DFT results

PET-OMat-S (machine-learned potential) run on (11-20)-oriented V6WO12 surface [R-3], 8.9 Å thick layer finished: γ_surf = 0.91 J/m²
TM run on (110)-oriented NiSbO2 surface [C2221], 8.8 Å thick layer (remark: doubtful: it includes the strain energy of another functional's geometry) finished: γ_surf = 0.46 J/m²
MACE-MPA-0 (machine-learned potential) run on (110)-oriented LaPt3Al2 surface [Cmcm], 6.3 Å thick layer finished: γ_surf = 1.26 J/m²
LDA+SOC run on UWC2 [Pnma], (001) surface, 5.5 Å film (remark: doubtful: it includes the strain energy of another functional's geometry) finished: γ_surf = 3.55 J/m²
r2SCAN meta-GGA run on (100)-oriented La2RuZn4 surface [P4/nmm], 3.5 Å thick layer finished: γ_surf = 1.18 J/m²
r2SCAN meta-GGA run on (10-10)-oriented Nb2RhAl3 surface [P63/mmc], 4.5 Å thick layer finished: γ_surf = 2.13 J/m²
PET-OMat-S (machine-learned potential) run on TaVRuAl [F-43m], (110) surface, 4.4 Å film finished: γ_surf = 2.16 J/m²
DFT (PBEsol) run on (110)-oriented Y2CoZn surface [Fm-3m], 9.6 Å thick layer finished: γ_surf = 1.15 J/m²
DFT (PBEsol) run on (001)-oriented BaPtIn2 surface [Cmcm], 12.0 Å thick layer finished: γ_surf = 0.87 J/m²
HSE06 hybrid DFT run on (010)-oriented Cu2I3 surface [Cc], 18.4 Å thick layer (remark: doubtful: it includes the strain energy of another functional's geometry) finished: γ_surf = 0.10 J/m²
AM05 run on (10-10)-oriented Mg5Bi surface [P-62m], 4.8 Å thick layer (remark: doubtful: it includes the strain energy of another functional's geometry) finished: γ_surf = 0.85 J/m²
DFT (PBEsol) run on (110)-oriented Hf2Ru surface [P4/mmm], 6.8 Å thick layer finished: γ_surf = 2.13 J/m²
r2SCAN meta-GGA run on (110)-oriented ScTiCo2 surface [P4/mmm], 6.3 Å thick layer (remark: doubtful) finished: γ_surf = 2.12 J/m²
SCAN+rVV10 run on BaPd4Ge4 [I4/m], (001) surface, 7.2 Å film (remark: doubtful: it includes the strain energy of another functional's geometry) finished: γ_surf = 0.97 J/m²
HISS run on (010)-oriented La3Co2Ge4 surface [C2/m], 6.2 Å thick layer (remark: doubtful: it includes the strain energy of another functional's geometry) finished: γ_surf = 1.41 J/m²
HSE06 hybrid DFT run on (100)-oriented NbNi2Al5 surface [I4/mmm], 7.9 Å thick layer (remark: doubtful: it includes the strain energy of another functional's geometry) finished: γ_surf = 1.85 J/m²